First-principles data

[HSE] bixbyite In2O3 in Ia-3, Ge on In's site next to Zn on In's site, charge +1, spin 1/2, on the In site with 6 O at a mean 2.18 Å and the In site with 6 O at a mean 2.19 Å, about C1 symmetry, nucleus: In with 6 O at 2.16 to 2.26 Å, 2.26 Å from the atom with the most spin (remark: a lower, rearranged state exists; the isotropic part lacks core polarization): isotropic ¹¹⁵In hyperfine coupling a = -80.3 MHz, axial ¹¹⁵In hyperfine coupling b (A∥ = a + 2b) = -1.31 MHz